Simulation summary

compound	system	functional	remark	result
Ni(dmap)2 adsorbed on Ni/Si-terminated NiSi(111) precovered with 2.6 N(CH3)2 per nm²	1.54 nm² cell, dmap: 1-dimethylamino-2-propoxide	RPBE//rev-vdW-DF2	the same calculation in rev-vdW-DF2 missed its lab check on clean surfaces; the layer rearranges into a higher form than its reference, and a lower one may exist; an adsorbed state may be short-lived	change in adsorption energy from the clean surface (positive if weaker) 3.20 eV
Mn(NH₂)(CO)₃⁺ → CO⁺ + Mn(NH₂)(CO)₂ (gas phase)	-	ωB97M-V//ωB97X-D3(BJ)	not checked against measurements; unsure, as CCSD(T) disagrees; a ground state's spin is unsure	dissociation energy at 0 K 8.38 eV
amorphous ternary oxide containing indium and gallium in a mole ratio of 1 to 1	O atom (bonded to 3 Ga; 3.87 Å from the defect) at interstitial H (charge -1; as H on metal; nearest metals In at 1.8 Å, In at 2.1 Å, Ga at 2.7 Å, In at 3.2 Å and Ga at 3.4 Å)	DFT (r2SCAN)	such values missed their lab check; a learned potential made the glass; usually not the lowest form at this charge; includes a lasting rearrangement of the glass	quadrupole coupling C_Q of ¹⁷O 3.60 MHz; field-gradient asymmetry η 0.65
gaseous AlCl2	name: aluminium dichloride	G0W0@ωB97X-D3(BJ)//ωB97X-D3(BJ)	not checked against measurements	binding energy of occupied level 1 (counted from the highest, with levels of like energy grouped) 9.1 eV; binding energy of occupied level 2 (counted from the highest, with levels of like energy grouped) 12.0 eV; binding energy of occupied level 3 (counted from the highest, with levels of like energy grouped) 12.2 eV; binding energy of occupied level 4 (counted from the highest, with levels of like energy grouped) 12.7 eV; binding energy of occupied level 5 (counted from the highest, with levels of like energy grouped) 13.4 eV; binding energy of occupied level 6 (counted from the highest, with levels of like energy grouped) 13.8 eV